Simulation summary

GGA-PBEsol gives delafossite PdCoO2 (R-3m) a DOS near EF (about ±0.4 eV) of 0.330 states/eV per atom. r2SCAN+rVV10 predicts that the (111) surface of vacancy-ordered double perovskite Cs2SnCl6 (Fm-3m) (17.9 Å film) has a CBM depth below vacuum of 3.83 eV. GGA-PBEsol predicts that a vanadium dopant on a tantalum site in TaMoCo4 (#216) (on 1 of 4 sublattice sites) has a cell length a of 6.556 angstrom, an average distance from the dopant site to its 16 nearest neighbors of 2.710 angstrom and a relative variation of the volume per atom of -1.142 %. GGA-PBE gives a rock-salt ScP(001) slab (#225) (13.3 Å thick layer) an electron work function of 4.40 eV. rVV10 predicts that ordered Sn0.5Ge0.5S2 (#88) has a volume per atom of 24.5 Å3/atom. r²SCAN predicts that Ti2CO6 (C222) has a volume per atom of 15.1 Å3/atom. r²SCAN predicts that a La2FeAlO6(11-20) slab (#148) (11.1 Å thick layer) (remark: not the ground state) has a magnetic moment of 0.50 Bohr magnetons per atom. RPBE predicts that the neutral zinc vacancy (site 4 of 4) in ordered ZnSe0.25Te0.75 (#160) (32 atoms per supercell) has a calculated largest gap near EF of 0.705 eV and a calculated HOMO-LUMO energy gap ΔEHL of 0.000 eV. GGA-PBEsol gives RbKPtCl6 (#216) a polycrystalline P-wave velocity of 2.626 km s⁻¹, a polycrystalline transverse sound velocity of 1.480 km s⁻¹ and a Debye temperature ΘD from the average sound velocity of 165.2 K. r²SCAN predicts that ordered Sc0.6Al0.1Ga0.3N (#38) has a direction-averaged hole mass mh (harmonic mean) of 0.341 m0 and an energy of mixing ΔE_mix (reference states: Sc3Ga2N5 and Sc3Al2N5, both in space group I4/mmm) of 0.503 meV per atom. GGA-PBEsol predicts that a PdPt2Co3O6(010) slab (#12) (8.4 Å thick layer) has a γ_surf of 1.76 J/m^2. LDA gives Mg5Au (R32) (remark: doubtful: it includes the strain energy of another functional's geometry) a formation energy from the elements of -0.21 eV atom⁻¹.